Q: What does r²SCAN give for Al₂Ag₅Mg [I4/mmm, tetragonal]?
A: The theoretical density is 7.65 g/cm^3, the E_compound − E_competing phases is 34 meV/atom and the total DOS at the Fermi energy is 0.21 per eV per atom.

Task: estimate the r²SCAN+rVV10 result for ZnCd₂Te₂Se [P3m1, trigonal].
Answer: theoretical density 5.71 g/cm^3, E_compound − E_competing phases 37 meV/atom and cohesive energy Ec 2.59 eV per atom

Q: What does r²SCAN+U give for Co₃La₄O₉ [Pnma, orthorhombic]?
A: The theoretical density is 6.57 g/cm^3 and the E_compound − E_competing phases is 20 meV/atom.

Task: estimate the r²SCAN result for PrTb3 [P63/mmc].
Answer: theoretical density 7.54 g/cm^3 and total DOS at the Fermi energy 1.20 per eV per atom

Q: What does r²SCAN+U give for CuV₂P₃O₁₂ [C2, monoclinic]?
A: The theoretical density is 3.39 g/cm^3 and the E_compound − E_competing phases is 23 meV/atom.

Task: estimate the r²SCAN+rVV10 result for (C4H3O2N2F)(C2H3OF3) [P21].
Answer: theoretical density 1.90 g/cm^3, E_compound − E_competing phases 202 meV/atom and cohesive energy Ec 4.74 eV per atom

Task: estimate the r²SCAN+rVV10 result for ordered Mg₀.₈Cd₀.₂Te [P3m1, trigonal].
Answer: theoretical density 4.18 g/cm^3, E_compound − E_competing phases 1 meV/atom and cohesive energy Ec 3.04 eV per atom

Q: What does r²SCAN+rVV10 give for monoclinic silver antimony sulfide [C2/c, monoclinic]?
A: The theoretical density is 5.25 g/cm^3, the E_compound − E_competing phases is -5 meV/atom and the cohesive energy Ec is 3.27 eV per atom.
In experiments on AgSbS2 (C2/c), the density is 5.25 g/cm³ (miargyrite).

Task: estimate the r²SCAN result for Ru₄TaSc₃ [I4/mmm, tetragonal].
Answer: theoretical density 9.31 g/cm^3, E_compound − E_competing phases -2 meV/atom, cohesive energy Ec 6.31 eV per atom and total DOS at the Fermi energy 0.42 per eV per atom

Task: estimate the r²SCAN result for Zr₃GeN [Cmcm, orthorhombic].
Answer: theoretical density 7.09 g/cm^3, E_compound − E_competing phases -38 meV/atom, cohesive energy Ec 6.45 eV per atom and total DOS at the Fermi energy 0.44 per eV per atom

Task: estimate the r²SCAN result for MnCaC [P4₂/nnm, tetragonal].
Answer: theoretical density 3.39 g/cm^3, E_compound − E_competing phases 203 meV/atom, cohesive energy Ec 4.26 eV per atom and total DOS at the Fermi energy 0.37 per eV per atom

Q: What does r²SCAN give for Ba₁₁C₂N₁₀ [P4₂/mnm, tetragonal]?
A: The theoretical density is 5.12 g/cm^3, the E_compound − E_competing phases is 29 meV/atom and the cohesive energy Ec is 4.43 eV per atom.

Q: What does r²SCAN give for CsLaSe2 [R-3m]?
A: The theoretical density is 4.89 g/cm^3, the E_compound − E_competing phases is -117 meV/atom and the cohesive energy Ec is 4.51 eV per atom.

Task: estimate the rev-vdW-DF2 result for GeSbTe3 [R3m].
Answer: theoretical density 6.38 g/cm^3, E_compound − E_competing phases 29 meV/atom and total DOS at the Fermi energy 0.60 per eV per atom

Task: estimate the r²SCAN result for Al5As3Se3 [Cm].
Answer: theoretical density 3.76 g/cm^3, E_compound − E_competing phases 16 meV/atom and cohesive energy Ec 3.89 eV per atom

Task: estimate the r²SCAN result for double perovskite ScBa₂SbO₆.
Answer: theoretical density 6.42 g/cm^3, E_compound − E_competing phases -126 meV/atom and cohesive energy Ec 5.72 eV per atom
Experiment gives ScBa2SbO6 (tetragonal) a density of 6.54 g/cm³.

Q: What does r²SCAN give for ordered In₀.₇₅Al₀.₂₅P [P4̄3m, cubic]?
A: The theoretical density is 4.23 g/cm^3, the E_compound − E_competing phases is 9 meV/atom and the cohesive energy Ec is 3.50 eV per atom.

Q: What does r²SCAN give for CaCo2Si2 [I4/mmm]?
A: The theoretical density is 4.81 g/cm^3, the E_compound − E_competing phases is -48 meV/atom, the cohesive energy Ec is 4.72 eV per atom and the total DOS at the Fermi energy is 0.32 per eV per atom.

Q: What does r²SCAN give for Lu₂BaO₄ [Cmcm, orthorhombic]?
A: The theoretical density is 8.72 g/cm^3, the E_compound − E_competing phases is 45 meV/atom and the cohesive energy Ec is 6.68 eV per atom.

Q: What does r²SCAN give for barium metaniobate (BaNb₂O₆) [Pbam, orthorhombic]?
A: The theoretical density is 5.57 g/cm^3, the E_compound − E_competing phases is -51 meV/atom and the cohesive energy Ec is 6.67 eV per atom.
As measured, BaNb2O6 (orthorhombic) has a density of 5.44 g/cm³ (298 K).

Task: estimate the r²SCAN result for TiGeO3 [R-3].
Answer: theoretical density 3.86 g/cm^3, E_compound − E_competing phases 94 meV/atom and cohesive energy Ec 5.86 eV per atom

Task: estimate the r²SCAN result for MgLi₄ [R3̄m, rhombohedral].
Answer: theoretical density 0.82 g/cm^3, E_compound − E_competing phases 11 meV/atom, cohesive energy Ec 1.61 eV per atom and total DOS at the Fermi energy 0.40 per eV per atom

Q: What does r²SCAN+rVV10 give for BeGeAs₂ [I4̄2d, tetragonal]?
A: The theoretical density is 4.90 g/cm^3, the E_compound − E_competing phases is -66 meV/atom and the cohesive energy Ec is 3.76 eV per atom.

Task: estimate the r²SCAN result for PbNi₂Dy₆ [Immm, orthorhombic].
Answer: theoretical density 9.41 g/cm^3 and total DOS at the Fermi energy 0.83 per eV per atom